PBEsol+U+V predicts that orthorhombic NdFeO3 (Pnma, no. 62) (element: Fe) has an average Hubbard interaction ⟨U⟩ by the linear-response (LR) method of 6.20 eV, a linear-response inter-site V averaged over the ligands of 0.91 eV and a PBEsol+U+V d-orbital weight at the VBM of 13 %.